{"formula": "C3Ge3Sb2", "sg": "P-3m1, #164", "xc": "r2SCAN+rVV10", "magnetic moment per atom [Bohr magnetons per atom]": 0.00}
{"formula": "Ge2P4Si", "sg": "P-42m, #111", "xc": "r2SCAN+rVV10", "magnetic moment per atom [Bohr magnetons per atom]": 0.00}
{"formula": "N2O2TiY2", "sg": "R3m, #160", "xc": "r²SCAN", "magnetic moment per atom [Bohr magnetons per atom]": 0.00}
{"formula": "CaS2Zn", "sg": "P3m1, #156", "xc": "r²SCAN", "magnetic moment per atom [Bohr magnetons per atom]": 0.00}
{"formula": "Sc4N", "sg": "R-3m", "xc": "r²SCAN", "remark": "the magnetic order is undecided", "magnetic moment per atom [Bohr magnetons per atom]": 0.38}
{"formula": "FeMn2Ru", "sg": "I4/mmm, #139", "xc": "r²SCAN", "magnetic moment per atom [Bohr magnetons per atom]": 0.00}
{"formula": "Ir3BSb", "sg": "P1", "xc": "r2SCAN+rVV10", "magnetic moment per atom [Bohr magnetons per atom]": 0.00}
{"formula": "Mn2RhTi", "sg": "P4mm, #99", "xc": "r²SCAN", "remark": "the magnetic order is undecided", "magnetic moment per atom [Bohr magnetons per atom]": 0.00}
{"formula": "Ag2As4SiZn3", "sg": "P-1, #2", "xc": "r2SCAN+rVV10", "magnetic moment per atom [Bohr magnetons per atom]": 0.00}
{"formula": "In2Se4Te", "sg": "C2, #5", "xc": "r2SCAN+rVV10", "magnetic moment per atom [Bohr magnetons per atom]": 0.00}
{"formula": "AlB4CoCr4", "sg": "Pmm2, #25", "xc": "r²SCAN", "remark": "the magnetic order is undecided", "magnetic moment per atom [Bohr magnetons per atom]": 0.22}
{"formula": "Ca3NbO5", "sg": "C2/m", "xc": "r²SCAN", "magnetic moment per atom [Bohr magnetons per atom]": 0.00}
{"formula": "AuGeSn5", "sg": "R3m, #160", "xc": "r²SCAN", "magnetic moment per atom [Bohr magnetons per atom]": 0.00}
{"formula": "O2SeZn3", "sg": "P3, #143", "xc": "r2SCAN+rVV10", "magnetic moment per atom [Bohr magnetons per atom]": 0.00}
{"formula": "NbNi2Si", "sg": "P63/mmc, #194", "xc": "r²SCAN", "magnetic moment per atom [Bohr magnetons per atom]": 0.00}
{"formula": "B3CsF12Mg", "sg": "R3c, #161", "xc": "r²SCAN", "magnetic moment per atom [Bohr magnetons per atom]": 0.00}
{"formula": "TiAsPSe6", "sg": "R3", "xc": "r²SCAN", "magnetic moment per atom [Bohr magnetons per atom]": 0.00}
{"formula": "Ti5Si4", "sg": "P41212", "xc": "r²SCAN", "magnetic moment per atom [Bohr magnetons per atom]": 0.00}
{"formula": "Cd2O5Sc2", "sg": "C2/m, #12", "xc": "r²SCAN", "magnetic moment per atom [Bohr magnetons per atom]": 0.00}
{"formula": "InNaPo2", "sg": "R-3m, #166", "xc": "r²SCAN", "magnetic moment per atom [Bohr magnetons per atom]": 0.00}
{"formula": "B4CoV", "sg": "P6/mmm, #191", "xc": "r²SCAN", "magnetic moment per atom [Bohr magnetons per atom]": 0.00}
{"formula": "LuNbO3", "sg": "P1", "xc": "r²SCAN", "magnetic moment per atom [Bohr magnetons per atom]": 0.00}
{"formula": "AgBaO3Zn", "sg": "P21/c, #14", "xc": "r²SCAN", "magnetic moment per atom [Bohr magnetons per atom]": 0.00}
{"formula": "CsCu4MgCoF18", "sg": "Pmmm", "xc": "r2SCAN+U", "magnetic moment per atom [Bohr magnetons per atom]": 0.00}
{"formula": "B6P", "sg": "R-3m, #166", "xc": "r²SCAN", "magnetic moment per atom [Bohr magnetons per atom]": 0.00}
{"formula": "Sb2Se11W4", "sg": "P1, #1", "xc": "optB86b-vdW", "magnetic moment per atom [Bohr magnetons per atom]": 0.00}
{"formula": "CoHf2P4Sr", "sg": "P63mc, #186", "xc": "r²SCAN", "magnetic moment per atom [Bohr magnetons per atom]": 0.00}
{"formula": "La2FeGe4", "sg": "Amm2", "xc": "r²SCAN", "magnetic moment per atom [Bohr magnetons per atom]": 0.00}
{"formula": "Cu2GaGe", "sg": "Fm-3m", "xc": "r²SCAN", "magnetic moment per atom [Bohr magnetons per atom]": 0.00}
{"formula": "Ge2WSe7", "sg": "I4/mcm", "xc": "r2SCAN+rVV10", "magnetic moment per atom [Bohr magnetons per atom]": 0.00}
{"formula": "As4Bi3Sc", "sg": "Pm, #6", "xc": "r2SCAN+rVV10", "magnetic moment per atom [Bohr magnetons per atom]": 0.00}
{"formula": "La3Ni2O8Sr", "sg": "Amm2, #38", "xc": "r2SCAN+U", "remark": "the magnetic order is undecided", "magnetic moment per atom [Bohr magnetons per atom]": 0.21}